crystal, space group, system, functional, formation energy E_f [eV]
corundum-type Mg4Ta2O9, P-3c1, "neutral Mg vacancy, site 4d at 1/3 2/3 0.31, Mg-rich", r2SCAN meta-GGA, 9.16